Simulation summary

## bixbyite In2O3, Cr-for-In substitution, at the In site with 6 O neighbors (average distance 2.19 Å), spin moment 2 μB in the +1 charge state and 3 μB in the 0 charge state, with the 0 charge state in a metastable structure
r2SCAN meta-GGA results
remark: from an extrapolated curve; such values missed their lab check
reorganization energy in charge state 0, from the optimized geometry of charge state +1: 0.85 eV
Huang–Rhys factor for lattice relaxation after the charge-state change +1 → 0, evaluated in charge state 0: 18